Computed values

[DFT (r2SCAN)] PdHo₂BaO₅ (P4/mbm), neutral holmium monovacancy, at the Ho-rich extreme: formation energy = 11.49 eV
[DFT (r2SCAN)] scheelite WSrO₄ (I4₁/a), neutral tungsten monovacancy, at the W-rich extreme: formation energy = 13.48 eV
[r2SCAN+rVV10] Th3P4-type La₃Se₄, neutral lanthanum monovacancy, at the La-rich extreme: formation energy = 1.83 eV
[DFT (r2SCAN)] SnBaF₆ (R-3), neutral barium monovacancy, at the Ba-rich extreme: formation energy = 16.42 eV